Crystal; System; Method; Remark; Result
α-cristobalite SiO2(101) with 4.9 single silanols per nm²; "etch step (*O)3TiF + H2O(g) → (*O)2TiF(OH)···*OH (H2O adding across the Ti-O back bond; Ti in place of the reacting Si atom), 1.63 nm² cell"; HSE06-D3(BJ)//r²SCAN+rVV10; not checked against measurements; "adsorption energy before reaction (negative if bound) -0.58 eV; reaction energy (from the separated reactants to the product) -0.07 eV; reaction energy (from the separated reactants to the product, at the best site found) -0.32 eV"
Si(100)-(2×1), with one H on each dimer atom; etch step (*Si)2(*SiH)SiH + CF2(g) → (*Si)(*SiH)SiH-CF2-*Si (CF2 inserting into the Si-Si back bond), 1.18 nm² cell; r²SCAN+rVV10; not checked against measurements; "adsorption energy before reaction (negative if bound) -0.20 eV; reaction energy (from the separated reactants to the product) -1.79 eV"